When Zn at the Σ9 (114)[1-10] symmetric tilt grain boundary in fcc Cu (0.92 solute atoms per nm²) is calculated with RPBE (remark: the same calculation in r2SCAN missed its lab check; a lower structure may exist), the segregation energy at the most favorable segregation site, referenced to the lowest-energy bulk Cu site (negative means segregation is favorable) is -0.08 eV.